Computed values

As8O11 [P1] by HSE06 -> enthalpy of formation -1.11 eV atom⁻¹